DFT results

AlNi in Pm-3m, Si diffusion via vacancies, occupying the Al lattice site, associated with a missing Al atom; optB86b-vdW on r2SCAN geometries (remark: the same calculation in r2SCAN missed its lab check; an upper bound); activation energy of diffusion at a fixed vacancy concentration: 1.65 eV
Al<sub>3</sub>Ti in I4/mmm, Mg diffusion via vacancies, occupying the Al lattice site, associated with a missing Al atom; RPBE on r2SCAN geometries (remark: the same calculation in r2SCAN missed its lab check; an upper bound); activation energy of diffusion at a fixed vacancy concentration: 0.81 eV
Si<sub>2</sub>Ti in Fddd, Ru diffusion via vacancies, substitutional on the Ti site, paired with V_Ti, lattice parameters a < b < c; PBEsol on r2SCAN geometries (remark: the same calculation in r2SCAN missed its lab check; an upper bound); activation energy of diffusion at a fixed vacancy concentration: 3.90 eV